Calculated properties

Task: estimate the rev-vdW-DF2 result for the reaction CNH2* → NH2* + C* on Al-terminated D023-ZrAl3(110).
Answer: r(C···N) of the scissile bond in the transition structure 2.13 Å, magnitude of the imaginary frequency at the transition state in the rigid-slab approximation 310 cm-1, net charge on the adsorbate at the saddle point (Bader partitioning) -2.46 e and ZPE(TS) − ZPE(reactant state) -0.09 eV

Q: What does rev-vdW-DF2 give for the reaction CH3NH2* → CH3* + NH2* on Al-terminated Ni2Al3(10-11)?
A: The r(C···N) of the scissile bond in the transition structure is 2.27 Å, the magnitude of the imaginary frequency at the transition state in the rigid-slab approximation is 551 cm-1, the net charge on the adsorbate at the saddle point (Bader partitioning) is -0.62 e and the ZPE(TS) − ZPE(reactant state) is -0.21 eV.